AgPd₁₄Zr (P4/mmm, #123) was studied in DFT (r2SCAN), where its Zr 4d partial density of states at the Fermi level per eV per Zr atom equals 0.14, its Pd 4d partial density of states at the Fermi level per eV per Pd atom equals 1.06 and its Ag 4d partial density of states at the Fermi level per eV per Ag atom equals 0.067.